formula & symmetry & method & result \\
\hline
tetragonal YBiO$_2$I$_2$ & P4mm, No. 99 & r²SCAN+rVV10 & E$_f$ -2.06 eV per atom \\
LaNaCs$_2$H$_6$ & Fm$\bar{3}$m & GGA-PBE & bulk modulus B$_0$ 14 GPa \\
tetragonal CdI$_2$ & P4$_2$/nmc, No. 137 & GGA-PBE & net magnetization 0.00 μ_B/atom \\
orthorhombic ReH$_3$CO$_3$ & Pmn2$_1$, No. 31 & r²SCAN+rVV10 & E$_f$ -0.81 eV per atom \\
tetragonal CaFeO$_2$ & P4/mmm, No. 123 & r²SCAN+U & ρ 4.28 g/cc \\
monoclinic BaCl$_2$·2H$_2$O & C2/c, No. 15 & r²SCAN & net magnetization 0.00 μ_B/atom \\
K2Tl3I7 & P2/m & r²SCAN+rVV10 & E$_f$ -0.91 eV per atom \\
Ac2O2Te & I4/mmm & r²SCAN & ρ 8.24 g/cc; E$_{compound}$ − E$_{competing}$ phases -241 meV per atom; atomization energy per atom 6.28 eV per atom \\